Formula	Case	Method	Remark	Shortest Hf–O bond length [Å]	Hf-O bond length (max) [Å]	Length of the Hf–N bond [Å]	Substrate–adsorbate bond distance d(Hf–As) [Å]
monoclinic HfO2(001) after amination, with bridge-bonded NH2 at 3.8 nm⁻² and bridge-bonded OH at 3.8 nm⁻²	surface Hf atom (bonded to 5 O and N, and to As of the adsorbate; 1.3 Å below the adsorbate-free surface's top heavy atom) beside intact adsorbed AsH3, coverage 0.95 per nm²	r²SCAN+rVV10	the surface is metastable, as it has a lower form	1.99	2.22	2.21	3.16